{"compound": "AgLaNiSi₂", "space_group": "P4/nmm", "method": "HSE06", "D(E) averaged from about 0.2 eV below to about 0.2 eV above EF [states/eV per atom]": 0.264}
{"compound": "LaRhP", "space_group": "I41md", "system": "(110) surface, 7.2 Å film", "method": "MS-PBEl", "remark": "doubtful: it includes the strain energy of another functional's geometry", "surface energy per unit area [J/m^2]": 1.06}
{"compound": "BaN₃W(110) surface", "space_group": "C2/m", "system": "slab thickness = 14.9 Å", "method": "optB88-vdW", "calculated smallest direct gap [eV]": 1.369}
{"compound": "CuO₇P₂Zn", "space_group": "C2/c", "method": "HSE06", "average distance between Zn and its 4 nearest neighbours [Å]": 2.019}
{"compound": "Mg9In2Al", "space_group": "P4/mmm", "system": "Ga substituting for Mg (site 1 of 4), 1 in 36", "method": "PBEsol", "substitutional energy [eV]": -0.14}
{"compound": "O₄SiZn₂ phase II", "system": "Te substituting for Zn (Te_Zn), 1/8 substitution", "method": "r2SCAN", "substitutional energy [eV]": 5.14}
{"compound": "B3 BeSe", "system": "Ru substituting for Be (Ru_Be), 1/27 substitution", "method": "LDA", "net spin magnetisation per cell [Bohr magnetons]": 1.999, "largest local spin magnetic moment μ_spin [Bohr magnetons]": 1.209}
{"compound": "Ba₂Pd₃Sb₄Y", "space_group": "C222", "system": "Pt substituting for Pd (Pt_Pd) (4-fold site), 1/9 substitution", "method": "PBEsol", "D(E) averaged from about 0.4 eV below to about 0.4 eV above EF [states/eV per atom]": 0.375}